DFT results

the reaction Si2H6* → 2 SiH3* on Mo(110) precovered with 4.5 N(CH3)2 per nm², 1.12 nm² cell
functional: optB88-vdW//rev-vdW-DF2
remark: the same calculation in rev-vdW-DF2 missed its lab check on clean surfaces' barriers; the layer rearranges into a higher form than its reference, and a lower one may exist; only an estimate, as no saddle converged
reverse activation barrier from the separately adsorbed products: 3.47 eV